Computed values

[r2SCAN] ZB InP, vacancy-assisted diffusion of substitutional S on P sites, path: the lowest for long-range travel, charge +2 (remark: the pair may not be bound; this method missed its lab check): migration barrier at a hydrostatic volume change of -1.5% = 2.340 eV, migration barrier at a hydrostatic volume change of +1.5% = 2.242 eV, migration barrier at -2% biaxial strain in the (001) plane in the most favourable orientation = 2.060 eV, migration barrier at +2% biaxial strain in the (001) plane in the most favourable orientation = 2.072 eV, migration barrier at -1% strain under uniaxial stress along [110] in the most favourable orientation = 2.273 eV, migration barrier at +1% strain under uniaxial stress along [110] in the most favourable orientation = 2.216 eV
[r2SCAN] zinc-blende AlAs in F4̄3m, cubic, vacancy-assisted diffusion of substitutional Sn on Al sites, path: the lowest for long-range travel, charge -2 (remark: a rival form or path lies close; not checked against measurements): migration barrier at a hydrostatic volume change of -1.5% = 1.938 eV, migration barrier at a hydrostatic volume change of +1.5% = 1.970 eV, migration barrier at -2% biaxial strain in the (001) plane in the most favourable orientation = 1.726 eV, migration barrier at +2% biaxial strain in the (001) plane in the most favourable orientation = 1.834 eV, migration barrier at -1% strain under uniaxial stress along [110] in the most favourable orientation = 1.887 eV, migration barrier at +1% strain under uniaxial stress along [110] in the most favourable orientation = 1.928 eV
[r2SCAN] zinc-blende GaP in F4̄3m, cubic, vacancy-assisted diffusion of substitutional Sn on Ga sites, path: the lowest for long-range travel, charge -2 (remark: a rival form or path lies close; not checked against measurements): migration barrier at a hydrostatic volume change of -1.5% = 2.292 eV, migration barrier at a hydrostatic volume change of +1.5% = 2.276 eV, migration barrier at -2% biaxial strain in the (001) plane in the most favourable orientation = 2.108 eV, migration barrier at +2% biaxial strain in the (001) plane in the most favourable orientation = 2.131 eV, migration barrier at -1% strain under uniaxial stress along [110] in the most favourable orientation = 2.227 eV, migration barrier at +1% strain under uniaxial stress along [110] in the most favourable orientation = 2.251 eV
[r2SCAN] C in Fd3̄m, cubic, vacancy-assisted diffusion of substitutional Te on C sites, path: the lowest for long-range travel, charge 0 (remark: depends on the cell's size; a rival form or path lies close; this method missed its lab check): migration barrier at a hydrostatic volume change of -1.5% = 10.852 eV, migration barrier at a hydrostatic volume change of +1.5% = 10.563 eV, migration barrier at -2% biaxial strain in the (001) plane in the most favourable orientation = 10.547 eV, migration barrier at +2% biaxial strain in the (001) plane in the most favourable orientation = 9.759 eV, migration barrier at -1% strain under uniaxial stress along [110] in the most favourable orientation = 10.499 eV, migration barrier at +1% strain under uniaxial stress along [110] in the most favourable orientation = 10.519 eV